Calculated properties

At the LDA level, monoclinic (P21/c) HfO2 with Cd on 9.38% of the cation sites and compensating vacancies on 4.69% of the O sites (stress-free, one quasi-random Hf29Cd3O61 cell) (remark: not checked against measurements) shows a min(a_pc, b_pc, c_pc) of 5.075 Å, an intermediate pseudocubic lattice constant of 5.129 Å and a max(a_pc, b_pc, c_pc) of 5.244 Å. According to PBEsol, monoclinic (P21/c) ZrO2 with C on 12.5% of the cation sites (stress-free, one quasi-random Zr28C4O64 cell) (remark: not checked against measurements) has a min(a_pc, b_pc, c_pc) of 5.145 Å, an intermediate pseudocubic lattice constant of 5.202 Å and a max(a_pc, b_pc, c_pc) of 5.335 Å.